PBEsol predicts that sulfur on the bromine site in indium tin vanadium bromide (InSnVBr6) (space group P312) (1 in every 18 substituted) has a net spin moment of the cell of 5 μB and a largest spin moment on one atom of 1.971 μB.

LDA predicts that neutral interstitial lithium in sodium lithium yttrium fluoride (NaLiY2F8) (space group Cmcm) (24-atom supercell) has a net spin moment of the cell of 1 μB and a largest spin moment on one atom of 0.304 μB.

LDA predicts that scandium on the calcium site in calcium oxide (1 in every 16 substituted) (remark: doubtful) has a net spin moment of the cell of 0.359 μB and a largest spin moment on one atom of 0.071 μB.

HSE06 predicts that arsenic on the tellurium site in CsRbTeSe (space group P3m1) (1 in every 9 substituted) has a net spin moment of the cell of 1 μB and a largest spin moment on one atom of 0.323 μB.

optB88-vdW gives neutral interstitial chlorine in AlSCl (space group P21/m) (48-atom supercell) (remark: doubtful) a net spin moment of the cell of 0.000 μB and a largest spin moment on one atom of 0.000 μB.

r2SCAN+D3(BJ) predicts that In substituting for Si in V2Si2O7 (space group C2/m) (1 in 6) has a net spin moment of the cell of 11 μB and a largest spin moment on one atom of 1.589 μB.

r²SCAN predicts that gallium on the magnesium site in magnesium silver indium sulfide (Mg2AgInS4) (space group I-42m) (1 in every 10 substituted) (remark: doubtful: the moment doesn't fit the electron count, so bands are partly filled on this k-mesh) has a net spin moment of the cell of 0.750 μB and a largest spin moment on one atom of 0.170 μB.

PBEsol gives a neutral selenium-site vacancy in Ca2Mn2O2SSe (space group P1) (32-atom supercell) (remark: doubtful: it relaxed to a cell whose proportions differ from the given one's by over 8%) a net spin moment of the cell of 0.000 μB and a largest spin moment on one atom of 3.636 μB.